Calculated properties

Crystal & Symmetry & Case & Functional & Result \\
\hline
wurtsalt ZnZrN2 & - & - & r2SCANh & computed minimum direct energy gap 3.85 eV; computed band-gap energy (incl. SOC) 3.17 eV; mass density 6.27 g/cc; formation energy with respect to competing phases -60 meV/atom \\
TaNi5 & Cmmm & (151) surface, no spin & r2SCAN+rVV10 & WF 4.81 eV \\